Computed values

Compound & Case & Functional & Remark & Δ$_{r}$E for separately adsorbed species [eV] \\
\hline
C–O bond scission in CO* to give C* + O* on the Rh(111) surface precovered with 9.9 CO/nm² & 1.01 nm² cell & rev-vdW-DF2 & not checked against measurements & 1.74 \\